Computed values

compound  symmetry  experiment  functional  heat of formation [eV per atom]
SF7B  P213, no. 198  SF7B (phase not stated): formation enthalpy -2025 kJ/mol (298 K)  HSE06+D3  -2.3
HgAl3BiSb2Te  Pmm2  -  r2SCANh  -0.2
Os2BaB2  I4/mmm, no. 139  -  r2SCAN  -0.3
Na10Cu5Ti4SnO20  C2/m  -  r2SCAN+U  -2.1